| Compound | Space group | Method | DOS within ~0.2 eV of EF [states/eV per atom] |
|---|---|---|---|
| PtPdGeSi | Pmc21 | r2SCAN | 0.234 |